Calculated properties

We ran DFT (r2SCAN) on a freestanding 1.14-nm-thick (100)-oriented thin film of cubic elemental rhodium (Rh) (Fm-3m) (thickness: 6 atomic layers, adsorbate: F (ordered, top side only), coverage: 6.9 atoms/nm²) and found that its height of F above the film's highest atom is 1.55 Å and its shortest distance from adsorbed F to Rh is 2.08 Å.
When a free-standing 1.11 nm thick (111) film of Ir (Fm-3m) (5 atomic layers, with 7.8 F atoms/nm² adsorbed in an ordered layer on the top face) is calculated with DFT (r2SCAN), the height of F above the film's highest atom is 1.93 Å and the shortest distance from adsorbed F to Ir is 1.93 Å.
When a freestanding 1.84-nm-thick (110)-oriented thin film of tetragonal copper dialuminide (CuAl2) (I4/mcm) (17-atomic-layer slab with two Al-terminated surfaces, each cleaved 1.35 Å above the underlying Al layer, top side carrying an ordered F adlayer of 4.9 × 10¹⁴ atoms/cm²) is calculated with DFT (r2SCAN), the height of F above the film's highest atom is 1.10 Å and the shortest distance from adsorbed F to Al is 1.85 Å.